Calculated properties

Compound & Symmetry & Case & Functional & Remark & Result \\
\hline
hydroxylated α-cristobalite SiO2(101) (single silanols, 4.9 OH/nm²) & - & band of the bend of OH bonded to Si (mixed with the motion of the slab's own bonds; the higher in wavenumber of 2 such; one mode per cell) at the reacting site before the step O-H* + Si(nPr)Cl3 → O-SiCl3* + C3H8, lateral cell size 1.6 nm² & rev-vdW-DF2 & not checked against measurements & infrared band strength per cell for out-of-plane polarisation 13 km/mol \\
Ag monomer on monolayer WSe2 & - & not reacted with the substrate & HSE06+D3(BJ)//r2SCAN+rVV10 & the same calculation in r2SCAN+rVV10 missed its lab check & single-atom adsorption strength relative to the gas-phase atom (higher = more strongly bound) 0.76 eV \\
AlN(10-10) with adsorbed NH2 (one per top Al) and H (one per top N) & - & reaction N-H* + SiH(NMe2)3 → N-SiH(NMe2)2* + HNMe2 (first ligand exchange), 0.93 nm² slab cell & r2SCAN+rVV10 & other bonds change too & zero-point correction to E_a from the adsorbed state -0.09 eV; ZPE correction to the transition state energy, referenced to the separated reactants -0.08 eV; ZPE(separated products) − ZPE(separated reactants) 0.04 eV \\
[Ga(C2O4)(H2O)4]⁺(aq) & - & octahedral, singlet, ligand bound by 2 carboxyl O; ligand, in any protonation state: oxalate & B3LYP-D4/C-PCM with no outer waters & - & oxygen–hydrogen bond length for the most positive hydrogen 0.974 Å; zero-point energy correction 335.6 kJ mol⁻¹; coordination number of Ga 6 \\
a-InGaZnO (In:Ga:Zn = 1:1:2) & - & defect-free & HSE06 on r2SCAN geometries & such values missed their lab check; a learned potential made the glass & site- and sample-averaged magnitude of the quadrupolar coupling C_Q for ¹⁷O (6 quenched samples) 3.66 MHz; mean absolute ¹⁷O quadrupolar coupling constant C_Q (minimum of 6 quenched samples) 3.43 MHz; upper end of the range of mean ¹⁷O C_Q magnitudes across 6 quenched samples 3.82 MHz; scatter (1σ) of the mean size of the quadrupole coupling C_Q of ¹⁷O (over 6 quenched samples) 0.13 MHz; mean size of the quadrupole coupling C_Q of ⁶⁷Zn (mean over 6 quenched samples) 22.7 MHz; mean size of the quadrupole coupling C_Q of ⁶⁷Zn (lowest of 6 quenched samples) 20.7 MHz \\
isolated B⁰–V⁰ atom pair & - & ΔE = E_pair − ΣE_atom, lowest electronic state identified & scalar-relativistic r2SCAN & not checked against measurements; r2SCAN's free V atom has a configuration that isn't the lowest in CCSD(T) & pair potential V(r) at r = 1.2 Å 4.903 eV; pair potential V(r) at r = 1.3 Å 2.083 eV; pair potential V(r) at r = 1.4 Å 0.316 eV; pair potential V(r) at r = 1.5 Å -0.738 eV; pair potential V(r) at r = 1.6 Å -1.293 eV \\
an interstitial O2 molecule in amorphous In-Ga-Zn oxide (In:Ga:Zn = 3:1:2) & - & at a site beside a void where it rests at charge 0 as a triplet O2 molecule, with O bonded to no metal, and O bonded to no metal, Fermi level at the conduction band minimum, against O2 gas & r2SCAN & a learned potential made the glass; not checked against measurements, and a related check on crystals missed; without dispersion; one site in one model; includes a lasting rearrangement of the glass & formation energy in charge state -2 -0.14 eV \\
hafnon (hafnium silicate) & - & P_Si center, ground-state structure at each charge state q & DD-r2SCAN & not checked against measurements & P_min (q = +1, E_F at VBM), lowest principal value of the elastic dipole tensor P_ij (P > 0 for expansion) -6.0 eV; middle eigenvalue of the elastic dipole tensor, charge state +1, E_F at the valence band maximum (positive for lattice expansion) -1.8 eV; largest principal value of the elastic dipole tensor in charge state +1 with the Fermi level at the VBM (positive for lattice expansion) -1.8 eV \\
intermediate along the protonolysis pathway RhCl(CO)2(g) + N2H4(g) → Rh(NH2NH)(CO)2(g) + HCl(g) & - & S = 0, reacting bonds present: only the original H-N and the newly formed Rh-N & ωB97X-D3(BJ) & - & relative entropy at 298 K and 1 bar (vs. separated reactants) -178.6 J/(mol K); internuclear distance R(Cl–H) of the additional bond between the two reactant fragments 2.00 Å; Mayer bond order (MBO) of the additional Cl–H bond linking the reactants 0.26; Hirshfeld charge of the first reactant fragment -0.31 e \\
amorphous Al2O3 with 7.2 OH per nm² & - & reaction Ru(chd)(CO)3 → Ru(chd)(CO)2* + CO (Ru(chd)(CO)3 = tricarbonyl(1,3-cyclohexadiene)ruthenium), 1.11 nm² cell & optB88-vdW//r2SCAN+rVV10 & r2SCAN+rVV10 missed its lab check on barriers; one patch of a glass that a learned potential made; other bonds change too; the slab has a lower form & E_TS − E_IS, with the adsorbed state as initial state (IS) 1.44 eV; ΔE_TS (vs. separated reactants) 0.36 eV \\
4H-silicon carbide & - & Mg_Si center, 4H polytype, charge -1, spin 1/2, on the quasi-cubic site of Si, about Cs symmetry, nucleus: Si with 4 C at 1.86 to 1.89 Å, 1.86 Å from the atom with the most spin & HSE06 & the isotropic part lacks core polarization & smallest-magnitude principal value of the ²⁹Si hyperfine tensor 26.1 MHz; middle principal silicon-29 HFC value by magnitude 26.3 MHz; ²⁹Si principal hyperfine coupling constant of largest magnitude 27.4 MHz \\
O atom transfer from adsorbed CO2 to the Al-terminated θ-CuAl2(001) surface, leaving CO* & - & - & harmonic transition-state theory on RPBE//rev-vdW-DF2 & the surface itself rearranges; the saddle is mainly another motion than the bond's breaking & log₁₀ of the forward rate constant k_f (s⁻¹) at 200 °C 8.7; log₁₀ of the forward rate constant k_f (s⁻¹) at 300 °C 9.4; log₁₀ of the forward rate constant k_f (s⁻¹) at 400 °C 10.0; log10(k_rev/s⁻¹) at 300 °C, per site at unit coverages 4.1; log10 of the reactive sticking coefficient at 300 °C -1.3 \\
an isolated pair of neutral B atoms & - & lowest electronic state found, head-on collision, by centre-of-mass energy & scalar-relativistic LDA & not checked against measurements & apsis of the collision at 1 eV 1.123 Å; apsis of the collision at 3 eV 1.071 Å; apsis of the collision at 10 eV 0.936 Å; apsis of the collision at 30 eV 0.718 Å; apsis of the collision at 100 eV 0.4613 Å; apsis of the collision at 300 eV 0.2974 Å \\
aluminum arsenide & F-43m, no. 216 & nitrogen replacing arsenic at the intrinsic stacking fault on the (111) plane, in the q = 0 charge state & r2SCAN & - & nitrogen Bader net charge at the nearest site to the fault plane -2.46 e; distance between nitrogen and its closest atom, for N on the site nearest the fault plane 2.026 Å; Bader charge of N far from the fault -2.46 e; N nearest-neighbour distance far from the fault plane 2.023 Å; V_rel (far from the fault) -34.4 Å³ \\
interstitial O in a non-crystalline In-Ga-Zn mixed oxide (In:Ga:Zn = 3:1:1 by moles of metal) & - & site relaxing to a peroxide at q = 0, d(O–Ga) = 2.08 Å and d(O–In) = 2.11 Å on the first O, d(O–In) = 2.18, 2.24, 2.43 Å on the second & DD-PBE0 & a learned potential made the glass; not checked against measurements, and a related check on crystals missed; a single hole may be bound too weakly; one site in one model; a lower form of another sort isn't counted & effective correlation energy U_eff -0.49 eV \\
amorphous Ga2O3 & - & O atom (neighbours Ga at 1.88 Å (which has 5 O), Ga at 1.89 Å (5 O), Ga at 1.91 Å (5 O)), melt-quench model no. 4, without defects, 1 eV smearing, energy calibration from the experimental ZnO peak position & LAK with a full core hole on r2SCAN geometries & such values missed their lab check; a learned potential made the glass & E_onset (O K-edge, σ = 0.25 Mb) 533.17 eV; center of mass of the O K-edge XAS spectrum between 528 and 548 eV 538.74 eV; location of the 1st of 3 maxima in the O K-edge absorption cross-section 534.7 eV; absorption peak position E_peak at the O K edge (peak 2 of 3) 538.5 eV; O K-edge XANES peak position (peak 3 of 3) 544.6 eV \\
R3m InGaZnO4 with Sb substituted for 6.25% of the Zn atoms (7.7×10²⁰ cm⁻³) & - & gallium and zinc occupying different crystal layers, neutral dopant superlattice, r2SCAN cell parameters of the undoped host, site symmetry m (C_s), SOC excluded & r2SCAN & not checked against measurements & Fermi level referenced to the CBM in the charged, jellium-compensated undoped cell with as many conduction electrons 1.003 eV \\
β-Si3N4(0001) with 6.0 NH2/nm² and 6.0 NH/nm² & - & band of the symmetric N-H stretch of weakly hydrogen-bonded NH2 bonded to Si (2 modes per cell) at the reacting site after the step N-MoF5* + N2H4 → N-MoF4(NHNH2)* + HF (earlier: MoF6 binds at N-H and loses F as HF; one surface proton had also moved), lateral cell size 1.5 nm² & PBEsol & not checked against measurements; the product may have lower forms; rough, from few k-points & in-plane IR intensity per cell (x + y) 260 km/mol \\
180° domain wall on (010) in polar orthorhombic (Pca21) HfO2 & - & same tetragonal pattern in both domains, no polar-layer offset, 0% strain along a and -1.5% along b, both perpendicular to the polarization & HSE06 on r2SCAN+rVV10 geometries & not checked against measurements & calculated energy band gap (of a single domain, on the supercell's k-mesh) 6.13 eV; calculated energy band gap (with the walls, on the supercell's k-mesh) 6.02 eV; upward shift of the valence band top from its single-domain position 0.14 eV; conduction band minimum relative to that of a single domain 0.03 eV \\
oxidative addition reaction RhCl(PF3)2 + CH4 → RhH(CH3)Cl(PF3)2 in the gas phase & - & - & transition-state theory with Eckart tunneling on ωB97M-V//ωB97X-D3(BJ) & this method missed its lab check on rates; part of the path wasn't followed, so the barrier may be higher; may be far slower at low pressure & common logarithm of the limiting high-pressure reaction probability per collision at 100 °C -11.7; common logarithm of the limiting high-pressure reaction probability per collision at 200 °C -10.0; common logarithm of the limiting high-pressure reaction probability per collision at 300 °C -8.9; common logarithm of the limiting high-pressure reaction probability per collision at 400 °C -8.1 \\
intermediate formed when HfI4 undergoes gas-phase ligand exchange with BH3 to yield HfHI3 and BH2I & - & in the singlet state, with the new bonds and those yet to be cleaved & PBE0-D3(BJ)//ωB97X-D3(BJ) & not checked against measurements & ΔH(298 K) relative to separated reactants -99.7 kJ mol⁻¹ \\
dissociation of Al(N(CH3)2)I2* into AlI2* and N(CH3)2* on Al-terminated γ-TiAl(110) & - & - & optB88-vdW//rev-vdW-DF2 & this method puts whole depositions too far uphill & ΔE_rxn (species adsorbed separately) 0.28 eV \\
single Cl atom on hydroxylated monoclinic-phase ZrO2(-111) with a bridging OH density of 4.5 nm⁻² & - & 0.75/nm² coverage & r2SCAN+rVV10 & not checked against measurements & binding energy to the surface (negative if bound) -1.59 eV; E_ad referenced to 0.5 Cl2 -0.28 eV \\
amorphous In-Ga oxide (In:Ga = 3:1) & - & O atom (of a hydroxyl; neighbours In at 2.22 Å (which has 6 O), In at 2.26 Å (6 O), In at 2.60 Å (7 O); H at 0.975 Å; 0.97 Å from the defect) at interstitial H (charge +1; as a hydroxyl; nearest metals In at 2.6 Å, In at 2.7 Å, In at 2.8 Å, Ga at 2.9 Å and In at 3.5 Å) & LAK with a full core hole on r2SCAN geometries & such values missed their lab check; a learned potential made the glass & shift in the O K-edge absorption threshold with respect to the same atom without the defect 1.90 eV; centre-of-gravity shift of the O K-edge absorption spectrum with respect to the same atom in the defect-free cell 0.83 eV \\
boron nitride & F-43m, no. 216 & under [110] uniaxial tensile stress & r2SCAN & past the first instability in r2SCAN & min. B-N distance at max. stress (neighbors defined at zero strain) 1.51 Å; length of the longest original B–N bond at the stress maximum 1.82 Å \\
non-crystalline In-Ga oxide of metal composition In:Ga = 1:2 & - & Ga atom (bonded to 5 O at 1.89 to 1.95 Å), no defects, quench #1 & r2SCAN & such values missed their lab check; a learned potential made the glass & NQCC C_Q for Ga-71 17.0 MHz; η (EFG) 0.53 \\
amorphous Ga-Zn oxide (Ga:Zn = 5:1) & - & Ga atom (bonded to 5 O; 3.17 Å from the defect) at interstitial H (charge -1; as a hydroxyl; nearest metals Ga at 2.3 Å, Zn at 2.8 Å, Ga at 3.0 Å, Ga at 3.1 Å and Ga at 3.1 Å) & LAK on r2SCAN geometries & such values missed their lab check; a learned potential made the glass; metals trap two of the electrons, and in HSE06 such forms are almost never as stable as charge +1 & NQCC C_Q for Ga-71 19.9 MHz \\
clean NiAl(110) & - & C atom (bonded to O and Co; one of 2 alike) of intact adsorbed Co(CO)3(NO), adsorption density 1.08 nm⁻² & RPBE ΔSCF on r2SCAN+rVV10 geometries & its lab check passed, but had no case like this & C 1s binding energy (referenced to the Fermi level, calibrated to one measured line) 286.18 eV \\
Hf0.5Zr0.5O2 (polar orthorhombic Pca2₁) doped with Al on 6.25% of the cation sublattice and charge-balanced by vacancies on 1.56% of O sites & - & (111) thin film under 0% biaxial strain, one quasirandom Hf15Zr15Al2O63 supercell & r2SCAN+rVV10 & not checked against measurements & calculated energy band gap (counting any defect levels) 4.05 eV \\
a-InGaZnO (In:Ga:Zn = 2:3:1) & - & Ga atom (neighbours O at 1.78, 1.94 and 1.95 Å; H at 1.54 Å; nearest metal Ga at 3.08 Å; 1.54 Å from the defect) at interstitial H (charge -1; as H on metal; nearest metals Ga at 1.5 Å, Ga at 1.9 Å, Ga at 3.1 Å, Ga at 3.6 Å and In at 3.8 Å) & LAK on r2SCAN geometries & such values missed their lab check; a learned potential made the glass; usually not the lowest form at this charge; includes a lasting rearrangement of the glass & NQCC C_Q for Ga-71 -25.8 MHz; η (EFG) 0.88 \\
P at the Σ5 (310)[001] symmetric tilt grain boundary in bcc Mo & - & interstitial, 6.37 solute atoms per nm² & r2SCAN & the solute changed the boundary's structure & minimum P-Mo distance 2.41 Å; phosphorus solute charge by Bader partitioning -1.16 e; GB expansion along the plane normal, referenced to the clean GB 0.51 Å \\
clean TiN(100) & - & HfCl4 adsorbed on a full inhibitor layer of butanal (bound by butanal → C4H7O* + ½ H2; 5.6 per nm²), less one molecule per cell,, lateral cell area: 1.78 nm² & r2SCAN+rVV10 & it binds more strongly between the inhibitors & closest Hf···C contact, Hf of the molecule to C of an inhibitor 3.57 Å; height of the precursor Hf atom above the topmost heavy atom of the undisturbed layer 1.3 Å; adsorbate net charge from Bader analysis 0.01 e \\